DFT results

| formula | space group | theory | remark | energy of mixing from LiGeP and LiGeAs in the R3m structure [meV/atom] |
|---|---|---|---|---|
| Li4Ge4As3P | R3m | r²SCAN+D3(BJ) | doubtful: it includes the strain energy of another functional's geometry | 2.640 |